{"compound": "CaMg₂As₂", "space_group": "P3̄m1, No. 164", "method": "r²SCAN+D4", "directional harmonic mean hole mass ⟨1/mh*⟩⁻¹ [m_e]": 0.286, "GH [GPa]": 41.60, "VRH-averaged elastic modulus E [GPa]": 100.1, "elastic stiffness coefficient c11 [GPa]": 115.3, "elastic stiffness coefficient c12 [GPa]": 36.32}
{"compound": "ordered Mg₀.₂₅Zn₀.₇₅O", "space_group": "R3m, No. 160", "system": "-3% uniaxial deformation along [11̄00]", "method": "PBEsol", "remark": "doubtful: the differences between the cells may be largely numerical noise or rounding", "directional harmonic mean hole mass ⟨1/mh*⟩⁻¹ [m_e]": 0.560}
{"compound": "Cd2Zn2STe3", "space_group": "Cm", "method": "PBE+D3", "directional harmonic mean hole mass ⟨1/mh*⟩⁻¹ [m_e]": 0.152}
{"compound": "defect chalcopyrite ZnGa₂Se₄", "system": "biaxial ε∥ = -1%, (001) plane", "method": "r2SCAN", "directional harmonic mean hole mass ⟨1/mh*⟩⁻¹ [m_e]": 0.332, "strain energy [meV per atom]": 1.175, "average in-plane normal stress (+ tensile, − compressive) [GPa]": -0.674}
{"compound": "ScIn₃O₆", "space_group": "R3, No. 146", "system": "biaxial ε∥ = -0.8%, (0001) plane", "method": "LAK", "remark": "doubtful", "directional harmonic mean hole mass ⟨1/mh*⟩⁻¹ [m_e]": 2.224}
{"compound": "GaS", "space_group": "R3m", "system": "+3.6% uniaxial strain along [0001], other dimensions held", "method": "PBE+D3(BJ)", "directional harmonic mean hole mass ⟨1/mh*⟩⁻¹ [m_e]": 0.497, "strain energy [meV per atom]": 2.139, "applied uniaxial stress (σ > 0 for tension) [GPa]": 0.996}
{"compound": "La₃YO₆", "space_group": "P3m1, No. 156", "system": "-3% uniaxial deformation along [11̄00]", "method": "LAK", "remark": "doubtful", "directional harmonic mean hole mass ⟨1/mh*⟩⁻¹ [m_e]": 1.978}
{"compound": "CaH2O2", "space_group": "P-3m1", "system": "+0.75% biaxial strain in the (0001) plane", "method": "rSCAN", "directional harmonic mean hole mass ⟨1/mh*⟩⁻¹ [m_e]": 1.322}
{"compound": "Cd₃MnS₄", "space_group": "Pmm2, No. 25", "method": "r²SCAN+rVV10", "directional harmonic mean hole mass ⟨1/mh*⟩⁻¹ [m_e]": 0.518, "highest spin magnetic moment among all atomic sites [Bohr magnetons]": 4.201}
{"compound": "Cs₂RbTaS₈", "space_group": "I4̄2m, No. 121", "method": "LDA", "directional harmonic mean hole mass ⟨1/mh*⟩⁻¹ [m_e]": 1.381, "GH [GPa]": 10.89, "VRH-averaged elastic modulus E [GPa]": 28.41, "elastic stiffness coefficient c11 [GPa]": 48.52, "elastic stiffness coefficient c12 [GPa]": 19.17}
{"compound": "CsLaNb₂O₇", "space_group": "P4/mmm, No. 123", "system": "+2% uniaxial deformation along [100]", "method": "RPBE", "remark": "doubtful", "directional harmonic mean hole mass ⟨1/mh*⟩⁻¹ [m_e]": 1.624}
{"compound": "Li₄WO₄", "space_group": "I4/mmm, No. 139", "method": "r2SCAN", "remark": "doubtful", "directional harmonic mean hole mass ⟨1/mh*⟩⁻¹ [m_e]": 0.277}
{"compound": "thortveitite-type In2Ge2O7", "space_group": "C2/m", "system": "+2% uniaxial strain along [010], other dimensions held", "method": "rev-vdW-DF2", "directional harmonic mean hole mass ⟨1/mh*⟩⁻¹ [m_e]": 1.356}
{"compound": "high-temperature clinoenstatite (MgSiO₃)", "system": "biaxial ε∥ = +0.75%, (001) plane", "method": "PBE", "remark": "doubtful", "directional harmonic mean hole mass ⟨1/mh*⟩⁻¹ [m_e]": 3.592}
{"compound": "Sr₃AsSb", "space_group": "Pm3̄m, No. 221", "system": "at 1.5 GPa", "method": "BLYP", "remark": "doubtful: the gap is so narrow that the bands may be inverted", "directional harmonic mean hole mass ⟨1/mh*⟩⁻¹ [m_e]": 0.074}
{"compound": "Mg₆O₅S", "space_group": "P2/m, No. 10", "system": "-1.5% uniaxial deformation along [010]", "method": "PBEsol", "remark": "doubtful", "directional harmonic mean hole mass ⟨1/mh*⟩⁻¹ [m_e]": 0.525}
{"compound": "HfWO₅", "space_group": "Pm, No. 6", "method": "r2SCAN", "directional harmonic mean hole mass ⟨1/mh*⟩⁻¹ [m_e]": 2.197}
{"compound": "Sr₂ScTaO₆", "space_group": "P4/mmm, No. 123", "method": "r²SCAN+rVV10", "directional harmonic mean hole mass ⟨1/mh*⟩⁻¹ [m_e]": 1.456}
{"compound": "cubic RbGeBr₃", "method": "r2SCAN", "directional harmonic mean hole mass ⟨1/mh*⟩⁻¹ [m_e]": 0.049}
{"compound": "ScGaO₃", "space_group": "R3c, No. 161", "method": "PBE", "remark": "doubtful", "directional harmonic mean hole mass ⟨1/mh*⟩⁻¹ [m_e]": 1.994}
{"compound": "Sc2BN3", "space_group": "P63mc", "method": "LDA", "directional harmonic mean hole mass ⟨1/mh*⟩⁻¹ [m_e]": 4.303}
{"compound": "ordered Sn₀.₁Si₀.₄Ge₀.₅", "space_group": "I4̄, No. 82", "system": "-1% uniaxial deformation along [001]", "method": "optB86b-vdW", "directional harmonic mean hole mass ⟨1/mh*⟩⁻¹ [m_e]": 0.135}
{"compound": "ordered GaP₀.₈As₀.₂", "space_group": "R3m, No. 160", "method": "PBE", "directional harmonic mean hole mass ⟨1/mh*⟩⁻¹ [m_e]": 0.185}
{"compound": "PbGeSi4N8", "space_group": "Pm", "method": "PBE", "directional harmonic mean hole mass ⟨1/mh*⟩⁻¹ [m_e]": 1.576}